{"compound": "unsupported (001) nanosheet comprising 6 cationic layers of orthorhombic Pca21-HfO2", "system": "polar axis c, 1×2 cell, with 2 × (OH⁻ added on the positive face and H⁺ added on the negative face), doped with 1 Mg for Hf and 1 O vacancy per 52 Å² cell, dopants in the outermost cation layer at the polarization's negative face", "method": "r²SCAN on r²SCAN+rVV10 geometries", "remark": "not checked against measurements", "solution energy (taking up rock-salt MgO and giving off monoclinic HfO2) [eV per Mg]": -0.196}
{"compound": "a free-standing (10-10) film of 8 cation layers cut from α (corundum, R-3c) Al2O3", "system": "indexed on a 4.8 × 4.8 × 13.0 Å cell, 2×1 cell, bare, doped with 2 Mg for Al and 1 O vacancy per 123 Å² cell, dopants in the middle layers", "method": "LDA on r²SCAN+rVV10 geometries", "remark": "not checked against measurements", "solution energy (taking up rock-salt MgO and giving off corundum) [eV per Mg]": 0.858, "abs. change in face-to-face E_vac offset (doped vs. undoped) [eV]": 0.08}